DFT results

Crystal  Space group  Case  Method  Result
InGa3Se4  P3m1  -  PET-OMat-S+D3(BJ) (machine-learned potential)  lowest zone-center optical phonon frequency (negative if imaginary) 20.28 cm-1
LaGaB2O6  R3  -  DFT-PBE  lowest zone-center optical phonon frequency (negative if imaginary) 107.1 cm-1
AIS  I4/mcm  -  DFT (r2SCAN)  lowest zone-center optical phonon frequency (negative if imaginary) -63.30 cm-1
Al7Mo  Pm-3  -  EAM (force field)  lowest zone-center optical phonon frequency (negative if imaginary) 100.9 cm-1
Hf3SnS8  P-3m1  -  rVV10  lowest zone-center optical phonon frequency (negative if imaginary) 16.05 cm-1
Pb2HfTiO6  Pmm2  biaxially strained by +0.5% in the (001) plane  DFT-PBEsol  lowest zone-center optical phonon frequency (negative if imaginary) -59.19 cm-1
MgCd3Se2Te2  P3m1  -  DFT-PBE  lowest zone-center optical phonon frequency (negative if imaginary) 27.47 cm-1
InGaSb2  P3m1  -  DFT-PBE  lowest zone-center optical phonon frequency (negative if imaginary) 59.23 cm-1
BaCd2Sb2  P-3m1  -  DFT-PBEsol  lowest zone-center optical phonon frequency (negative if imaginary) 39.24 cm-1
CdHgSTe  P4/mmm  -  PET-MAD-S 1.6 (machine-learned potential)  lowest zone-center optical phonon frequency (negative if imaginary) -43.19 cm-1
InScB4N6  P3m1  -  MACE-MPA-0 (machine-learned potential)  lowest zone-center optical phonon frequency (negative if imaginary) 40.61 cm-1
HfZrTi2O8  Cm  -  DFT-PBEsol  lowest zone-center optical phonon frequency (negative if imaginary) 94.37 cm-1; mean clamped-ion dielectric constant 4.891; long-wavelength refractive index n∞ averaged over polarisation directions 2.212
In2GaAs3  I-4m2  -  PET-OMAD-S (machine-learned potential)  lowest zone-center optical phonon frequency (negative if imaginary) 50.33 cm-1
NaSi2N3  Cmc2_1  uniaxial strain ∥ [010]: -2.4%, transverse dimensions constant  DFT-PBEsol  lowest zone-center optical phonon frequency (negative if imaginary) 204.2 cm-1; mean clamped-ion dielectric constant 4.178; long-wavelength refractive index n∞ averaged over polarisation directions 2.044
CsLuS2O8  C2/m  -  PBE+D3(BJ)  lowest zone-center optical phonon frequency (negative if imaginary) -83.85 cm-1
Li2CaSrH6  P4/mmm  -  DFT-PBEsol  lowest zone-center optical phonon frequency (negative if imaginary) 103.0 cm-1